r2SCAN gives TiNbMoAl (P4mm) an Al 3p orbital occupancy per atom of 2.4 and a barycentre of the filled part of the Al 3p band referenced to the Fermi energy of -2.69 eV.
r2SCAN+rVV10 gives La$_4$AuAsTe$_2$ (P2/m) a net μ$_{spin}$ (SOC) of 0.21 μB per formula unit.
r2SCAN gives Ra$_2$CmOsO$_6$ (Fm-3m) a highest NQR transition frequency for O of 1.00 MHz.
r2SCAN+rVV10 predicts that RhSb3S8 (R-3m) has a computed E$_g$ of 0.0 eV.
r2SCAN predicts that La$_2$RhCu$_3$Sn$_4$ (P-4m2) has a DOS at E$_F$ of 0.46 per eV per atom.
r2SCAN gives ThMn$_2$Si$_2$ (I4/mmm) a Mn-projected spin moment magnitude from a calculation with spin-orbit coupling of 3.35 Bohr magnetons.
r2SCAN gives Ca$_2$ScHfO$_6$ (P2$_1$/c) a Sc 3d orbital occupancy per atom of 1.2, a barycentre of the filled part of the Sc 3d band referenced to the Fermi energy of -2.18 eV, a Hf 5d orbital occupancy per atom of 1.8, a barycentre of the filled part of the Hf 5d band referenced to the Fermi energy of -2.64 eV, an O 2p orbital occupancy per atom of 5.0 and a barycentre of the filled part of the O 2p band referenced to the Fermi energy of -1.58 eV.
HSE06 predicts that Rb3AcNb2O8 (P-3m1) has a computed smallest direct band-gap energy E$_g$,dir of 5.79 eV, a computed E$_g$^SOC of 5.74 eV and a computed smallest direct gap including spin–orbit coupling (SOC) of 5.78 eV.
r2SCAN predicts that Ba2AgSn6 (P-3m1) has a width of the hyperbolic region of 0.00 eV and an average interband dielectric loss factor ε″ over the 800–2500 nm band of 36.
r2SCAN predicts that Ca$_2$Au$_4$Al$_3$Sn (P-4m2) has a 450 nm reflectance of 54 %, a 550 nm reflectance of 69 %, a 633 nm reflectance of 68 % and a 650 nm reflectance of 66 %.
r2SCAN+rVV10 predicts that Ba$_2$SiTe$_2$Se$_2$ (P2$_1$/m) has an electron density-of-states effective mass of 1.9 m_0, a CB effective density of states at 300 K of 6.4e+19 per cm³, an energy difference between the first and second conduction bands of 0.06 eV, a hole effective mass m$_h$* of 0.70 m_0, a hole DOS effective mass of 0.83 m_0 and a N$_v$ at 300 K of 1.9e+19 per cm³.
r2SCAN+rVV10 gives Sn$_3$Sb (C222) a formation energy of 0.1 eV atom⁻¹.
r2SCAN+rVV10 shifted to the HSE06 gap predicts that Cs$_2$KUSe$_4$ (P2/m) has a computed optical absorption onset relative to E$_g$ of 0.28 eV, a threshold energy for direct absorption of 10 per micrometer of 2.53 eV, an absorption coefficient at 589 nm from direct transitions of 1.8 per μm and a photovoltaic efficiency limit of a 0.5 μm film from direct optical transitions of 19.1 %.
r2SCAN+U predicts that Pb$_2$V$_3$O$_9$ (P1) has an antiferromagnetic-to-paramagnetic transition temperature of 3.7 K, a mean-field transition temperature T$_{MF}$ of 6.8 K, an asymptotic Curie temperature of -0.28 K, a magnon bandwidth of 5.2 meV, a maximum spin wave speed c$_{max}$ of 1.8 km/s and a slowest spin-wave velocity v$_{sw}$ of 0.37 km/s.
r2SCAN predicts that Cs2PdH4F10 (P21/c) has a ⟨V$_{Bader}$⟩(Cs) of 34.6 Å3, a ⟨V$_{Bader}$⟩(Pd) of 10.4 Å3, a ⟨V$_{Bader}$⟩(H) of 1.0 Å3 and a ⟨V$_{Bader}$⟩(F) of 16.5 Å3.
r2SCAN predicts that CaLaRhPt (Amm2) has a La 5d orbital occupancy per atom of 2.2, a barycentre of the filled part of the La 5d band referenced to the Fermi energy of -2.15 eV, a La 4f orbital occupancy per atom of 0.2, a barycentre of the filled part of the La 4f band referenced to the Fermi energy of -1.59 eV, a Rh 4d orbital occupancy per atom of 8.6 and a barycentre of the filled part of the Rh 4d band referenced to the Fermi energy of -1.72 eV.
r2SCAN gives Y$_4$Cu$_3$Au (Pmm2) an ε′(633 nm) of -9.9 and an imaginary permittivity ε″ at 633 nm of 12.
r2SCAN+rVV10 predicts that C$_{10}$H$_{12}$Br$_4$N$_2$Pb (C2/m) has a computed E$_g$ of 0.7 eV.
r2SCAN+rVV10 predicts that SbNSe (P2$_1$/c) has a bulk modulus divided by modulus of rigidity of 1.70, a speed of longitudinal sound waves of 1.93 km/s, a transverse speed of sound of 1.11 km/s, an average elastic wave velocity v$_m$ of 1.23 km/s, a Debye temperature of 116 K and a minimum lattice thermal conductivity κ$_{min}$ of 0.23 W/m-K.
r2SCAN+U shifted to the HSE06 gap predicts that columbite-type nickel metavanadate (Pbcn) has a refractive index in the long-wavelength limit of 2.63, an electronic dielectric constant of 6.93, a refractive index at 589 nm of 2.84, an optical birefringence (λ → ∞) of 0.214, a birefringence at 589 nm of 0.277 and an Abbe's number of 9.6.
r2SCAN predicts that Y2W2C3 (C2/m) has a (ρλ)_max (worst transport axis) of 44.2 ×10⁻¹⁶ Ω m².
HSE06 predicts that KRhVS$_3$ (P2$_1$/m) has a computed E$_g$ of 1.0 eV.
r2SCAN+rVV10 predicts that NaSnSb (P6$_3$mc) has a bulk modulus divided by modulus of rigidity of 1.66, a speed of longitudinal sound waves of 3.22 km/s, a transverse speed of sound of 1.86 km/s, an average elastic wave velocity v$_m$ of 2.07 km/s, a Debye temperature of 196 K and a minimum lattice thermal conductivity κ$_{min}$ of 0.39 W/m-K.
r2SCAN gives Pd2CeP2 (I4/mmm, No. 139) a phosphorus electric field gradient (V$_{zz}$) of 6.89 ×10²¹ V/m² and an electric field gradient asymmetry η at the phosphorus nucleus of 0.00.